[rev-vdW-DF2] reaction Ru(dmpd)2* → Ru(CH3C(CH)CHC(CH2)CH3)(dmpd)* + H* on Ru(0001) precovered with 10.1 H per nm², 1.59 nm² cell, dmpd: 2,4-dimethylpentadienyl (remark: the search may have missed a lower arrangement of the layer): C-H bond length in the transition state (breaking bond) = 1.54 Å, absolute value of the transition-state imaginary frequency, frozen slab = 748 1/cm, net Bader charge of the adsorbate at the transition state = -0.12 e, E_ZPE(TS) − E_ZPE(IS) = -0.14 eV
[rev-vdW-DF2] reaction Rh(EtCp)(chd)* → Rh(cyclo[CH2CHCHCHCHCH])(EtCp)* + H* on Rh(211) precovered with 7.3 CO per nm², 1.78 nm² cell, chd: 1,3-cyclohexadiene (remark: the barrier may be far too high, as the path may not begin at the reactant's lowest pose; the barrier may be too low, as DFT didn't follow the whole path): C-H bond length in the transition state (breaking bond) = 1.56 Å, absolute value of the transition-state imaginary frequency, frozen slab = 873 1/cm, net Bader charge of the adsorbate at the transition state = 0.74 e, E_ZPE(TS) − E_ZPE(IS) = -0.22 eV
[rev-vdW-DF2] the reaction CHCHCHC* + O* → CCHCHC* + OH* on Ir(100): C-H bond length in the transition state (breaking bond) = 1.38 Å, length of the forming H-O bond in the transition state = 1.19 Å, absolute value of the transition-state imaginary frequency, frozen slab = 1236 1/cm, net Bader charge of the adsorbate at the transition state = -1.09 e, E_ZPE(TS) − E_ZPE(IS) = -0.11 eV
[rev-vdW-DF2] the reaction CH2CCHNCH2* → CH2CCHNCH* + H* on Al/Cu-terminated θ-CuAl2(101): C-H bond length in the transition state (breaking bond) = 1.71 Å, absolute value of the transition-state imaginary frequency, frozen slab = 877 1/cm, net Bader charge of the adsorbate at the transition state = -2.66 e, E_ZPE(TS) − E_ZPE(IS) = -0.18 eV